Simulation summary

Cd2Ge2AsP3 (C2), temperature: 300 | r2SCAN+rVV10 | maximum directional lattice thermal conductivity at room temperature from the Boltzmann transport equation with r2SCAN 10.89 W/m·K | r2SCAN-BTE orientationally averaged lattice thermal conductivity at room temperature in the isotopically pure limit 10.49 W/m·K | 4ph scattering rate Γ_4ph normalised by the total rate for heat-carrying modes at room temperature (BTE with r2SCAN force constants) 12.2 % | Λ at κ_cum/κL = 0.5 (r2SCAN phonon BTE, 300 K) 290.7 nm | lattice thermal conductivity along the a axis at room temperature from the Boltzmann transport equation with r2SCAN 10.19 W/m·K | κ_lat,b (300 K, BTE, r2SCAN) 9.65 W/m·K
tetragonal BiAl2Sb (I-42d) | r2SCAN+rVV10 | maximum directional lattice thermal conductivity at room temperature from the Boltzmann transport equation with r2SCAN 18.95 W/m·K